First-principles data

r2SCAN+rVV10 gives SnGeTi2O6 [#6] an average distance d_avg from Sn to the 3 nearest atoms of 2.171 angstrom and an average distance d_avg from Ge to the 3 nearest atoms of 2.039 angstrom.